Calculated properties

| Crystal | Symmetry | Method | Result |
|---|---|---|---|
| SrBi4Si3O13 | P63 | r2SCAN meta-GGA | mean Sr Bader volume 16.1 Å^3; mean Bi Bader volume 18.3 Å^3; mean Si Bader volume 2.8 Å^3; mean O Bader volume 15.0 Å^3 |
| La₂ZrSe₅ | Pnma | r2SCAN+rVV10 | mean La Bader volume 20.9 Å^3; mean Zr Bader volume 13.6 Å^3; mean Se Bader volume 28.6 Å^3 |
| Ba₆RhP₂I₃ | C2/m | r2SCAN+rVV10 | mean Ba Bader volume 29.9 Å^3; mean Rh Bader volume 39.4 Å^3; mean P Bader volume 42.9 Å^3; mean I Bader volume 53.5 Å^3 |
| NaGeTeO₅ | C2/c | r2SCAN meta-GGA | mean Na Bader volume 8.8 Å^3; mean Ge Bader volume 8.1 Å^3; mean Te Bader volume 10.8 Å^3; mean O Bader volume 15.5 Å^3 |
| LiTl4Np3Te8 | R-3m | r2SCAN+rVV10 | mean Li Bader volume 4.5 Å^3; mean Tl Bader volume 31.7 Å^3; mean Np Bader volume 23.2 Å^3; mean Te Bader volume 43.0 Å^3 |
| Pb₃BrCl₅ | C2/m | r2SCAN+rVV10 | mean Pb Bader volume 24.9 Å^3; mean Br Bader volume 41.4 Å^3; mean Cl Bader volume 35.7 Å^3 |
| Cs3Rb2InBr6 | C2/m | r2SCAN+rVV10 | mean Cs Bader volume 40.4 Å^3; mean Rb Bader volume 29.7 Å^3; mean In Bader volume 34.3 Å^3; mean Br Bader volume 47.1 Å^3 |
| LiMg₂AtO₆ | R3 | r2SCAN meta-GGA | mean Li Bader volume 3.3 Å^3; mean Mg Bader volume 4.8 Å^3; mean At Bader volume 11.3 Å^3; mean O Bader volume 14.9 Å^3 |
| Ac(NO₃)(OH)₂ | P2₁ | r2SCAN+rVV10 | mean Ac Bader volume 21.0 Å^3; mean N Bader volume 5.3 Å^3; mean H Bader volume 2.1 Å^3; mean O Bader volume 14.1 Å^3 |
| CaCu5-type GdCo₅ | - | r2SCAN meta-GGA | mean Gd Bader volume 16.2 Å^3; mean Co Bader volume 13.4 Å^3 |
| Mg2NbPd3Sb3 | Cc | r2SCAN meta-GGA | mean Mg Bader volume 6.2 Å^3; mean Nb Bader volume 16.1 Å^3; mean Pd Bader volume 23.4 Å^3; mean Sb Bader volume 28.7 Å^3 |
| ThPtGa | P6̄2m | r2SCAN meta-GGA | mean Th Bader volume 21.6 Å^3; mean Pt Bader volume 25.1 Å^3; mean Ga Bader volume 17.1 Å^3 |
| CuCo₃(PO₄)₄ | Pm | r2SCAN+U | mean Cu Bader volume 9.3 Å^3; mean Co Bader volume 8.3 Å^3; mean P Bader volume 2.8 Å^3; mean O Bader volume 14.2 Å^3 |
| La₆GaAl₂ | Immm | r2SCAN meta-GGA | mean La Bader volume 31.3 Å^3; mean Ga Bader volume 38.7 Å^3; mean Al Bader volume 31.1 Å^3 |
| Ca₅In | C2/m | r2SCAN meta-GGA | mean Ca Bader volume 30.2 Å^3; mean In Bader volume 64.2 Å^3 |
| Y3Ga | Immm | r2SCAN meta-GGA | mean Y Bader volume 23.1 Å^3; mean Ga Bader volume 36.8 Å^3 |